Simulation summary

Within transition-state theory on rev-vdW-DF2//r2SCAN+rVV10, the reaction [C2H6N]* + MoCl5 → Cl* + [C2H6N]MoCl4 at a full inhibitor layer of (dimethylamino)trimethylsilane (bound by SiMe3(NMe2) → SiC3H9* + C2H6N*; 0.7 per nm²) on dried a-SiO2 with strained, exposed Si sites and 1.4 free OH/nm² (cell footprint 1.45 nm², gas pressure set to 10 Pa) (remark: not checked against measurements; one patch of a glass that a learned potential made; the slab has a lower form; with estimated vibrations) is found to have an Arrhenius activation energy for reaction from the adsorbed state (400 °C) of 1.55 eV, a log10[k(400 °C)/s⁻¹] for the adsorbed precursor state reacting of 0.0, a log10 of the back-reaction rate constant in s⁻¹ at 400 °C of 1.7 and a log10 of the fraction of impinging molecules that react at 400 °C of -11.4. Within transition-state theory on optB88-vdW//r2SCAN+rVV10, the reaction N-H* + WCl5 → N-WCl4* + HCl on amorphous Si3N4 film surface with NH2 and NH site densities of 4.3 and 4.3 nm⁻², respectively (cell footprint 1.16 nm², gas pressure set to 10 Pa) (remark: r2SCAN+rVV10 missed its lab check on sticking probabilities; includes a surface proton's move; its edge-sharing tetrahedra may be unusually reactive; one patch of a glass that a learned potential made; other bonds change too; the slab has a lower form) is found to have an Arrhenius activation energy for reaction from the adsorbed state (250 °C) of 0.74 eV and a log10[k(250 °C)/s⁻¹] for the adsorbed precursor state reacting of 5.8.